Computed values

compound; case; functional; remark; radial force constant kr between Cu and each of its 4 nearest O neighbours [eV/Å²]; radial force constant kr between Cu and each of its 4 nearest Mg neighbours [eV/Å²]
magnesium oxide; Cu interstitial, charge +1; DFT-PBEsol; rough, as an atom is too loosely held to be harmonic; 7.8; 9.3